Calculated properties

With r2SCAN+U, we obtain for Ga₄V₂O₉ (P3̄c1) a largest atomic moment of 1.53 μB, a magnetisation of 0.00 T and a lead of parallel spins over the best other order of -3 meV per magnetic atom. With Boltzmann equation in r2SCAN+U, with O's mass set to 32, we obtain for VO (Pmmn) (temperature: 300, mass of: O, mass: 32.0) a mean width of the phonons, as a share of their frequency, at 300 K by the Boltzmann equation in r2SCAN+U, with one element's mass changed of 0.37 %, a share of the lattice thermal conductivity that is tunnelling between modes at 300 K by the Boltzmann equation in r2SCAN+U, with one element's mass changed of 0.20 %, a share of the heat-carrying phonons' scattering that is by four-phonon collisions at 300 K by the Boltzmann equation in r2SCAN+U, with one element's mass changed of 12.0 % and a free path beyond which half of the heat is carried at 300 K by the Boltzmann equation in r2SCAN+U, with one element's mass changed of 44.6 nm.